hexagonal ordered InTe<sub>0.5</sub>Se<sub>0.5</sub> (space group No. 187) | HSE06 | computed E<sub>g</sub>^dir 0.70 eV
tetragonal AlBCu<sub>2</sub>Se<sub>4</sub> (space group No. 82) | HSE06 | computed E<sub>g</sub>^dir 2.64 eV
monoclinic Fe<sub>2</sub>Ge<sub>3</sub>O<sub>8</sub> (space group No. 12) | HSE06 | computed E<sub>g</sub>^dir 2.52 eV | crystallographic density D<sub>x</sub> 5.53 g/cm³ | energy above the lowest-energy combination of other phases 27 meV per atom
SnGe3Te4 (space group R3m) | HSE06 | computed E<sub>g</sub>^dir 0.22 eV
orthorhombic In<sub>2</sub>O<sub>7</sub>V<sub>2</sub> (space group No. 62) | r²SCAN+U | computed E<sub>g</sub>^dir 0.78 eV
Cu2ZnSiTe2Se2 (space group C2) | HSE06 | computed E<sub>g</sub>^dir 1.36 eV
tetragonal Sr<sub>3</sub>Al<sub>2</sub>O<sub>6</sub> (tristrontium aluminate) (space group No. 82) | HSE06 | computed E<sub>g</sub>^dir 5.30 eV | crystallographic density D<sub>x</sub> 3.86 g/cm³ | energy above the lowest-energy combination of other phases -6 meV per atom [experimental value: Sr3Al2O6 (Pa-3): band gap 6.3 eV]
cubic Ba<sub>6</sub>O<sub>8</sub>Zr (space group No. 225) | HSE06 | computed E<sub>g</sub>^dir 4.00 eV | computed SOC-corrected band gap 3.92 eV | crystallographic density D<sub>x</sub> 5.58 g/cm³ | energy above the lowest-energy combination of other phases 44 meV per atom